Computed values

With GGA-PBEsol, we obtain for cubic TiS2 a unit-cell edge length a of 9.616 Å, a mass density of 3.346 g/cc, an average distance from each atom to its closest neighbor of 2.407 Å, a shortest Ti–X distance (X in the first shell) of 2.407 Å and a longest Ti–neighbour distance in the first coordination sphere of 2.407 Å. Experimentally, TiS2 (CdI2 type, P-3m1) has a density of 3.242 g/cm³ (single crystal, measured density).

With PBE+U, we obtain for Rb2NiSn2O6 in C2221 a unit-cell edge length a of 6.935 Å, a unit-cell parameter b of 10.77 Å and a unit cell dimension c of 11.62 Å.

With GGA-PBE, we obtain for ordered ZnS0.5Se0.5 in P3m1 ((0001) in-plane biaxial strain of +1%) a unit-cell edge length a of 3.982 Å, a unit cell dimension c of 6.438 Å, a mass density of 4.541 g/cc, an average distance from each atom to its closest neighbor of 2.397 Å, a shortest Zn–X distance (X in the first shell) of 2.361 Å and a longest Zn–neighbour distance in the first coordination sphere of 2.487 Å.

With GGA-PBE, we obtain for a freestanding sheet of Bi2OS2 a unit-cell edge length a of 3.965 Å, an average distance from each atom to its closest neighbor of 2.519 Å and a height difference Δz between the highest and lowest atoms of 11.33 Å.

With GGA-PBEsol, we obtain for KTiO3 (potassium titanium oxide) in P4mm a unit-cell edge length a of 3.631 Å, a unit cell dimension c of 5.561 Å, a mass density of 3.057 g/cc and an average distance from each atom to its closest neighbor of 2.012 Å.

With GGA-PBEsol, we obtain for W6MoN7 (tungsten molybdenum nitride) in P-6m2 ((11-20) in-plane biaxial strain of +2%) a unit-cell edge length a of 2.876 Å, a unit cell dimension c of 20.49 Å, a mass density of 14.92 g/cc, an average distance from each atom to its closest neighbor of 2.182 Å, a shortest N–X distance (X in the first shell) of 2.145 Å and a longest N–neighbour distance in the first coordination sphere of 2.276 Å.

Calculations on ordered In0.5Al0.5P0.5As0.5 in Pm (+1.5% uniaxial deformation along [010]) with r²SCAN yield a unit-cell edge length a of 7.047 Å, a unit-cell parameter b of 4.147 Å, a unit cell dimension c of 9.998 Å, a mass density of 4.223 g/cc, an average distance from each atom to its closest neighbor of 2.460 Å and a shortest P–X distance (X in the first shell) of 2.374 Å.

With GGA-PBEsol, we obtain for In6Te7 (indium telluride) in P2_1/m (external pressure of 6 GPa) a unit-cell edge length a of 9.520 Å, a unit-cell parameter b of 4.175 Å, a unit cell dimension c of 17.75 Å, a mass density of 7.591 g/cc and an average distance from each atom to its closest neighbor of 2.874 Å.

With GGA-PBEsol, we obtain for FeTeSe in Pmn2_1 (-0.75% uniaxial deformation along [010]) a unit-cell edge length a of 3.712 Å, a unit-cell parameter b of 4.907 Å, a unit cell dimension c of 5.945 Å, a mass density of 8.049 g/cc, an average distance from each atom to its closest neighbor of 2.407 Å and a shortest Fe–X distance (X in the first shell) of 2.376 Å.

Calculations on CsGaF4 (cesium gallium fluoride) in I-4m2 with GGA-PBE yield a unit-cell edge length a of 7.904 Å, a mass density of 3.532 g/cc and an average distance from each atom to its closest neighbor of 2.023 Å.

Calculations on ordered Zr0.5Ti0.5Si in P2_1/m with GGA-PBEsol yield a unit-cell edge length a of 5.137 Å, a unit-cell parameter b of 3.694 Å, a unit cell dimension c of 6.733 Å, a mass density of 5.077 g/cc, an average distance from each atom to its closest neighbor of 2.528 Å and a lattice parameter β (conventional cell) of 91.25 degrees.

Calculations on MnCoF4 in Cmmm (-1.6% uniaxial strain along [100]) with GGA-PBEsol yield a unit-cell edge length a of 6.599 Å, a unit-cell parameter b of 6.701 Å, a unit cell dimension c of 3.239 Å, a mass density of 4.402 g/cc, an average distance from each atom to its closest neighbor of 2.019 Å and a shortest F–X distance (X in the first shell) of 1.973 Å.